First-principles data

crystal & space group & system & theory & remark & result \\
\hline
NiCu5 & Cmmm & - & HISS & - & volume 11.6 Å³ per atom \\
CuSe$_2$F & C222$_1$ & - & SG4 & - & volume 17.5 Å³ per atom \\
Sc$_3$O & P6$_3$/mcm & - & hybrid DFT (HSE06) & - & density of states within about 0.2 eV of the Fermi level 0.602 states/eV per atom; shear modulus (Hill average) 57.70 GPa; Young's modulus (Hill average) 142.0 GPa; elastic constant C11 156.8 GPa; elastic constant C12 68.07 GPa; elastic constant C13 32.70 GPa \\
Ru$_2$FeAl & Fm-3m & (110) biaxial strain, ε = +0.8% & DFT-PBEsol & not the ground state & orbital moment of the most magnetic element 0.077 μB; energy relative to the unstrained cell 2.274 meV/atom; mean in-plane stress, positive in tension 3.626 GPa \\
ScNiZnAl & F-43m & - & DFT (r2SCAN) & - & energy of formation -0.51 eV per atom \\
In$_2$CrO$_6$ & I-42m & - & DFT-PBEsol & - & computed band gap 1.69 eV \\
β-germanium(IV) nitride & - & +3% biaxial strain parallel to (11-20), zero out-of-plane strain & DFT (r2SCAN) & - & hole mass (harmonic mean over directions) 1.564 m_e; energy relative to the unstrained cell 29.59 meV/atom; mean in-plane stress, positive in tension 12.43 GPa \\
Na$_2$SrSe$_2$ & P-3m1 & (11-20) biaxial strain, ε = +2% & DFT (r2SCAN) & - & hole mass (harmonic mean over directions) 0.717 m_e; energy relative to the unstrained cell 4.198 meV/atom; mean in-plane stress, positive in tension 1.259 GPa \\